Computed values

* HfO2 in Pca21, C on O's site, on the O site with 4 Hf neighbours at a mean 2.18 Å, net spin 0 μB at charge +4 and 1 μB at charge +3, in a metastable form at charge +3: HISS (remark: it has rearranged away from the named sites; such barriers missed their lab check, and real ones can be far lower) Marcus electron-capture barrier, q = +4 0.04 eV, Marcus barrier for hole capture in charge state +3 2.26 eV
* bixbyite In2O3 in Ia-3, no. 206, Se_O defect, total magnetic moment 0 μB for q = +4 and 1 μB for q = +3: hybrid DFT (HSE06) (remark: it has rearranged away from the named sites; one charge is never the lowest (negative U); the host also self-traps holes; from an extrapolated curve; such barriers missed their lab check, and real ones can be far lower) Marcus barrier for hole capture in charge state +3 0.00 eV
* wurtzite GaN in P63mc, no. 186, B_Ga–Be_Ga pair, total magnetic moment 1 μB for q = 0 and 0 μB for q = -1: DFT (r2SCAN) (remark: the pair isn't bound at some charges; from an extrapolated curve; such barriers missed their lab check, and real ones can be far lower) Marcus electron-capture barrier, q = 0 0.33 eV, hole capture barrier E_b (classical, CCD, initial charge state q = -1) 0.07 eV, Marcus barrier for hole capture in charge state -1 0.06 eV
* cubic BAs in F-43m, Cu on B's site, net spin 1 μB at charge -1 and 0 μB at charge -2: HISS (remark: such barriers missed their lab check, and real ones can be far lower) Marcus electron-capture barrier, q = -1 1.61 eV, Marcus barrier for hole capture in charge state -2 1.95 eV
* β-N4Si3, C_Si–Hf_Si pair, total magnetic moment 0 μB for q = -2 and 1 μB for q = -3: DD-r2SCAN (remark: it has rearranged away from the named sites; such barriers missed their lab check, and real ones can be far lower) Marcus electron-capture barrier, q = -2 0.18 eV
* HfZrO4 in Pc, Mg on Hf's site next to interstitial H, net spin 0 μB at charge +1 and 1 μB at charge 0: hybrid DFT (HSE06) (remark: one charge is never the lowest (negative U); one vibration describes it poorly; the host also self-traps holes; from an extrapolated curve; such barriers missed their lab check, and real ones can be far lower) Marcus barrier for hole capture in charge state 0 0.28 eV
* c-boron nitride, zinc substituting for boron, net magnetization 1 μB (q = 0), 0 μB (q = -1): hybrid DFT (HSE06) (remark: such barriers missed their lab check, and real ones can be far lower) Marcus barrier for hole capture in charge state -1 0.16 eV
* c-Si, Au_Si–N_Si pair, total magnetic moment 2 μB for q = 0 and 1 μB for q = -1: hybrid DFT (HSE06) (remark: the spin is unsure; such barriers missed their lab check, and real ones can be far lower) Marcus electron-capture barrier, q = 0 0.10 eV, Marcus barrier for hole capture in charge state -1 0.53 eV
* rutile O2Ti in P42/mnm, no. 136, Au_Ti defect, spin moment 1 μB at q = 0, 0 μB at q = -1, metastable structure at q = 0 and -1: DD-r2SCAN (remark: one charge is never the lowest (negative U); depends on the cell's size; a lower state was found; such barriers missed their lab check, and real ones can be far lower) Marcus electron-capture barrier, q = 0 0.19 eV
* GaInO4Zn in P2/m, no. 10, Al_Zn–Li_Zn pair, cation-ordered cell, M = 1 μB at charge +1, M = 0 μB at charge 0: HISS (remark: from an extrapolated curve; such barriers missed their lab check, and real ones can be far lower) Marcus electron-capture barrier, q = +1 0.43 eV, hole capture barrier E_b (classical, CCD, initial charge state q = 0) 0.12 eV, Marcus barrier for hole capture in charge state 0 0.10 eV
* monoclinic O2Zr, Tc_Zr defect, μ_tot(q = -3) = 2 μB, μ_tot(q = -4) = 1 μB, q = -4 in a metastable atomic configuration: hybrid DFT (HSE06) (remark: one charge is never the lowest (negative U); the spin is unsure; one charge would lose its carrier to a band; from an extrapolated curve; such barriers missed their lab check, and real ones can be far lower) Marcus electron-capture barrier, q = -3 0.30 eV
* beta-Ga2O3 in C2/m, no. 12, Be_Ga–V_O pair, Ga site with 4 O neighbours at a mean 1.84 Å and O site with 3 Ga neighbours at a mean 1.91 Å, magnetic moment 1 μ_B at q = 0 and 0 μ_B at q = -1, metastable configuration at q = -1: hybrid DFT (HSE06) (remark: one charge is never the lowest (negative U); the host also self-traps holes; from an extrapolated curve; such barriers missed their lab check, and real ones can be far lower) Marcus barrier for hole capture in charge state -1 0.78 eV
* wurtzite AlN in P63mc, no. 186, Zn_Al–V_Al pair, μ_tot(q = -2) = 2 μB, μ_tot(q = -3) = 1 μB, q = -3 in a metastable atomic configuration: hybrid DFT (HSE06) (remark: the pair isn't bound at some charges; such barriers missed their lab check, and real ones can be far lower) Marcus electron-capture barrier, q = -2 1.23 eV, Marcus barrier for hole capture in charge state -3 1.66 eV
* 4H-CSi in P63mc, no. 186, N_C–V_C pair, at the h site of C and the k site of C, spin moment 1 μB in charge state +2 and 0 μB in charge state +1: DD-r2SCAN (remark: a lower electronic state was found; the pair isn't bound at some charges; other motions may carry the capture; such barriers missed their lab check, and real ones can be far lower) Marcus electron-capture barrier, q = +2 0.47 eV